Calculated properties

With r2SCAN meta-GGA, we obtain for hexagonal Si₃N₄ (space group P6₃/m) (β-Si₃N₄ type, under purely uniaxial compressive stress along [101̄0]) an interatomic distance of the most elongated Si-N neighbor pair at 0% strain in compression of 1.735 Å, an interatomic distance of the most elongated Si-N neighbor pair at 0.8% strain in compression of 1.736 Å, an interatomic distance of the most elongated Si-N neighbor pair at 2% strain in compression of 1.736 Å, an interatomic distance of the most elongated Si-N neighbor pair at 4% strain in compression of 1.737 Å, an interatomic distance of the most elongated Si-N neighbor pair at 6% strain in compression of 1.740 Å and an interatomic distance of the most elongated Si-N neighbor pair at 8% strain in compression of 1.743 Å.